DFT results

YSc$_{2}$N (#194) by DFT (r2SCAN) -> net moment 0.00 μB per atom